At the PBEsol at r2SCAN's lattice level, the P_N–Mn_Ga center in wurtzite gallium(III) nitride (C3v-symmetric defect, net charge +2) shows a length of the defect's P-Mn bond of 2.122 angstrom.